With HSE06@PBE, we obtain for a (110)-oriented film of ordered Mg₀.₅Zn₀.₅O (approx. thickness: 8 Å, orientation: {100} (parent cubic basis)) a calculated Eg^dir of 4.279 eV.

With DFT (PBE), we obtain for silicon substituting for antimony in cubic CdAgSb (F-43m) (1 of 8 replaced) an a of 6.641 Å, a mean dopant–neighbour distance over the 4 closest atoms of 2.714 Å and a per-atom volume change ΔV/V0 of -1.905 %.

With DFT (PBEsol), we obtain for the (100) tetragonal MnLaAs surface (P4/nmm) (d_slab = 6.0 Å) an E_surf of 1.11 J/m².

Calculations on NiCuAl2 (P4/mmm) with DFT (PBEsol) yield an a of 2.894 Å, a c-axis lattice parameter of 5.884 Å, a crystal density of 5.936 g/cc, an average nearest-neighbor distance of 2.502 Å and a minimum interatomic distance of 2.482 Å.

With DFT (LDA), we obtain for a 2D form of BiSb₃O₄Br₄ a calculated width of the largest electronic gap close to EF of 1.580 eV and a calculated electronic gap between occupied and empty levels of 1.580 eV.

With DFT (PBEsol), we obtain for Li4ScNbN4 (P2/m) an a of 5.387 Å, a length of lattice vector b of 3.168 Å, a c-axis lattice parameter of 5.496 Å, a crystal density of 3.924 g/cc, an average nearest-neighbor distance of 2.027 Å and a β (conventional cell) of 90.25 deg.

Calculations on the (010) surface of Cd3HgTe4 (Cm) (9.2 Å film) with DFT (LDA) (remark: doubtful: it includes the strain energy of another functional's geometry) yield an E_surf of 0.33 J/m².

With SCAN, we obtain for iodine substituting for selenium (site 3 of 3) in trigonal ordered PtS₀.₅Se₁.₅ (P3m1) (16.7% I doping) a mean density of states in a window of roughly ±0.4 eV centred on EF of 0.311 states/eV per atom.

Calculations on the (010) orthorhombic CuNa₂O₂ surface (Immm) (d_slab = 6.8 Å) with PET-OMat-S (machine-learned potential) yield an E_surf of 0.55 J/m².

Calculations on nitrogen substituting for oxygen in 2H-copper(I) gallium oxide (1 of 16 replaced) with DFT (r2SCAN) yield a net spin magnetic moment per cell of 1 μ_B and a max. atomic spin moment ms of 0.167 μ_B.

With DFT (PBE), we obtain for the (100) tetragonal LaSi₂TaO₈ surface (I-4m2) (d_slab = 6.9 Å) a conduction band minimum below the vacuum level of 3.94 eV.

Calculations on a sheet of ZnPTe3 (C2/m) (2 layers) with PBE+D2 yield a conduction band minimum below the vacuum level of 4.41 eV.

With DFT (r2SCAN), we obtain for the (100) tetragonal Pd₂LaGe₂ surface (I4/mmm) (d_slab = 8.8 Å) an electron work function of 4.05 eV.

With DFT (PBEsol), we obtain for a 2D form of monoclinic SnVSe₄ (C2/m) (layer count 1) a net spin moment of 0.15 μB/atom.

Calculations on Bi substituting for Sn in antifluorite Mg2Sn (Fm-3m) (1 in 8) with DFT (PBEsol) yield a mean density of states in a window of roughly ±0.4 eV centred on EF of 0.150 states/eV per atom.

With rev-vdW-DF2, we obtain for a sheet of CdCl2 (R-3m) (4 layers) a cleaving energy of 0.20 J/m².

Calculations on trigonal Ta₃Zr₄HfS₁₆ (P3m1) with PBE+D3(BJ) yield a calculated bandgap energy of 0.00 eV.

Calculations on the (110) tetragonal Ru₂NbTi surface (P4/mmm) (d_slab = 6.5 Å) with DFT (r2SCAN) (remark: doubtful: it includes the strain energy of another functional's geometry) yield an E_surf of 2.40 J/m².

With DFT (PBEsol), we obtain for In2GaAlO6 (R-3) a Debye temperature from elastic wave velocities of 545.5 K.

With MACE-MPA-0 (machine-learned potential), we obtain for trigonal Zn₃STe₂ (P3m1) a formation energy from the elements of -0.54 eV per atom.

Calculations on chlorine substituting for sulfur (next to 3 W) in hexagonal ordered Mo₀.₅W₀.₅S₂ (P-6m2) (1 of 16 replaced) with DFT (PBE) (remark: doubtful: it includes the strain energy of another functional's geometry) yield an energy of substitution of 1.48 eV.

With DFT (PBE), we obtain for indium substituting for germanium (next to 1 Co, 6 Ge and 3 Ru) in trigonal NiCoRuGe₆ (P3m1) (1 of 24 replaced) an a of 4.023 Å, a c-axis lattice parameter of 10.43 Å, a mean dopant–neighbour distance over the 10 closest atoms of 2.870 Å and a per-atom volume change ΔV/V0 of 0.615 %.

Calculations on iron substituting for iridium in rhombohedral Co₃IrSi₄ (R3) (1 of 4 replaced) with DFT (r2SCAN) yield an energy of substitution of 0.66 eV.

With MACE-MPA-0 (machine-learned potential), we obtain for a neutral phosphorus-site vacancy (next to 2 Ga and 2 In) in monoclinic ordered In₀.₄Ga₀.₄Al₀.₂P (Cm) (30-site supercell, all Δμ = 0 relative to the elemental phases) a formation energy E_f of 2.04 eV.